DFT results

[r2SCAN+rVV10] HfCl4 adsorbed on zinc-blende ZnS(110), with one H2S for each top Zn, a third of them split into SH and H, coverage 0.82 per nm², reacted: HfSH2Cl4 (with H2S from the surface, on S and Zn) (remark: not checked against measurements; other products may be lower): adsorption energy with surface reaction, referenced to the gas-phase molecule (exothermic negative) = -1.22 eV
[r2SCAN+rVV10] initially bare Ru(0001), after adsorbing 5.3 F per nm², 0.76 nm² cell (remark: from a provisional projection): average per-bond ICOHP of a 3-fold ruthenium-coordinated fluorine adatom at an fcc site (F–Ru bonds) = -1.38 eV, average ICOBI(F–Ru) (added F at fcc site, bound to 3 Ru) = 0.16
[HSE06-D3(BJ)//r2SCAN+rVV10 with a ωB97M-V cluster correction] H-terminated Si0.75Ge0.25(001)-(2×1) apart from the reaction site, reaction Si2H6(g) → SiH3* + SiH3* (dissociative adsorption) at the two atoms of one dimer (bare Si and bare Si), 2.41 nm² slab cell (remark: not checked against measurements; one random arrangement of the alloy): E_ads before reaction (negative = bound) = -0.56 eV, energy of the product relative to the separated reactants = -2.79 eV
[DFT (PBEsol)] LaAg2In in Fm-3m, r2SCAN structure (remark: the lattice has imaginary phonons at 295 K in one or more functionals): specific Sharvin conductance, (001) plane = 0.405 ×10¹⁵ S/m², specific Sharvin conductance, (110) plane = 0.405 ×10¹⁵ S/m², specific Sharvin conductance, (111) plane = 0.416 ×10¹⁵ S/m²
[LDA on r2SCAN+rVV10 geometries] a free-standing (011) film of 6 cation layers cut from polar orthorhombic (Pca21) HfO2, polar axis c, with 1 × (OH⁻ added on the positive face and H⁺ added on the negative face) per 37 Å² cell (remark: not checked against measurements; sensitive to the arrangement of H): E_vac(P+ face) − E_vac(P− face) = 0.99 eV
[PBEsol + Boltzmann transport with a constant mean free path] HfSiV in P4/nmm, cell and coordinates from the r²SCAN meta-GGA (remark: the same calculation in r2SCAN missed its lab check; so anisotropic that a polycrystal's value can lie far from the mean): effective carrier density derived from the magnitude of the averaged Hall coefficient at 295 K = 3.93 ×10²² cm⁻³, μ_H(295 K) per nm of mean free path = 0.970 cm² V⁻¹ s⁻¹
[LAK ΔSCF on r2SCAN geometries] Mo(110)/amorphous Al2O3/Mo(110) with an excess of 6.2 O atoms nm⁻², O atom (bonded to 1 Al at 1.88 Å and 3 Mo at 2.06 to 2.17 Å; 1.2 Å outside the electrode's outer plane) in a stack (remark: atoms' shifts narrowly missed their lab check; one small model of the interface; the stack has a lower, rebuilt form; the oxide's binding energies are probably too high): BE(O 1s) from the Fermi level after calibration against a single measured line = 530.76 eV
[rev-vdW-DF2] Al(iPr-amd)(C2H5)2* on the mixed Al/Ni termination of NiAl(110), iPr-amd: N,N'-diisopropylacetamidinate: d_max(Al-C) within the adsorbate = 2.37 Å, longest C-C bond length in the adsorbate = 1.54 Å, d_max(Al-N) within the adsorbate = 1.95 Å, d_max(C-N) within the adsorbate = 1.46 Å
[DFT (r2SCAN)] interstitial hydrogen near the interface between amorphous HfO2 and the underlying amorphous InGa3Zn2O8, site in a-InGa3Zn2O8 at 0.9 Å from interface no. 2, bound to 1 O in the +1 state and to 1 Hf plus 2 Zn in the -1 state, Fermi energy at the a-InGa3Zn2O8 valence band edge, vs. H2 molecules (remark: one site in one model; not checked against measurements): formation energy of the +1 charge state = -2.07 eV, formation energy of the -1 charge state = 3.10 eV
[transition-state theory on rev-vdW-DF2//r2SCAN+rVV10] amorphous SiO2 with 4.1 OH per nm², reaction [CHO2]* + Ru(tmm)(CO)3 → [CHO2]Ru(tmm)(CO)2* + CO (Ru(tmm)(CO)3 = tricarbonyl(trimethylenemethane)ruthenium) at a full inhibitor layer of HCOOH (bound by HCOOH + OH* → CHO2* + H2O; 4.1 per nm²), 1.45 nm² cell, gas at 10 Pa (remark: not checked against measurements; an unconfirmed saddle; one patch of a glass that a learned potential made; the slab has a lower form; with estimated vibrations): common logarithm of the forward reaction rate coefficient (per second, from the adsorbed state) at 250 °C = -6.2
[PBE0-D3(BJ)//ωB97X-D3(BJ)] gas-phase electron-impact dissociative ionization SnOCl2 + e⁻ → Cl⁺ + SnOCl + 2e⁻ (remark: not checked against measurements): minimum energy thermochemically required for the reaction at 0 K = 15.72 eV
[ωB97M-V/SMD//B3LYP-D4 with no outer waters] aqueous-phase [Fe(NH3)3(H2O)3]2+, high-spin octahedral, S = 2: net atomic charge of iron from intrinsic atomic orbitals = 1.40 e, mean IAO partial charge per coordinated ammonia molecule = 0.12 e, average net charge per water ligand from IAO population analysis = 0.08 e, q_IAO(most positive H) = 0.430 e, unpaired spin population on the Fe atom = 3.79